DFT results

Compound; Symmetry; Functional; Elastic shear modulus [GPa]; Young's modulus (Y) [GPa]; Poisson's ratio ν; Density [g/cm³]; K [GPa]; Universal anisotropy index (5G_V/G_R + K_V/K_R − 6)
Y6CrSi2S14; P1; DFT-r2SCAN; 34.3; 88.7; 0.29; 3.80; 70.9; 0.77